Compound & Symmetry & Theory & Formation energy per atom [eV per atom] \\
\hline
trigonal YLu$_{2}$Cd$_{3}$ & P$\bar{3}$m1, no. 164 & DFT-PBEsol & -0.3 \\
tetragonal LiPdH & P4/mmm, no. 123 & DFT-PBEsol & -0.4 \\